According to r2SCAN with HSE06's shift, a-Ti₀.₇₇Si₀.₂₃O₂ (remark: a learned potential made the glass) has a calculated band gap energy by the Tauc method of 4.10 eV and a n (λ = 633 nm) of 2.191.
According to r2SCAN meta-GGA, amorphous B₁₃Co₃₄Fe₅₃ alloy (remark: a learned potential made the glass) has a density (d) of 7.846 g/cm3, a mean number of nearest neighbours of 12.3, a mean bond distance of 2.488 Å and a formation energy of 0.0401 eV per atom.
According to r2SCAN with HSE06's shift, a-Hf₀.₈₂Zr₀.₁₈O₂ (remark: a learned potential made the glass) has a calculated band gap energy by the Tauc method of 5.26 eV and a n (λ = 633 nm) of 2.121.
At the r2SCAN with HSE06's shift level, a-Zr₀.₅₃Pb₀.₄₇O₁.₅₃ (remark: a learned potential made the glass) shows a calculated band gap energy by the Tauc method of 3.35 eV and a n (λ = 633 nm) of 2.252.